First-principles data

* CuZnTe2 in R3m: r2SCAN+rVV10 3d orbital population per Cu atom (occupied states) 9.7, band center ε_3d − EF of occupied Cu states -2.50 eV, 3d orbital population per Zn atom (occupied states) 10, band center ε_3d − EF of occupied Zn states -6.87 eV, 5s orbital population per Te atom (occupied states) 1.9, band center ε_5s − EF of occupied Te states -11.18 eV
* AlCu3Sc4 in P4/mmm: r2SCAN 3d orbital population per Sc atom (occupied states) 1.9, band center ε_3d − EF of occupied Sc states -1.86 eV, 3d orbital population per Cu atom (occupied states) 9.7, band center ε_3d − EF of occupied Cu states -3.29 eV, 3p orbital population per Al atom (occupied states) 2.9, band center ε_3p − EF of occupied Al states -2.15 eV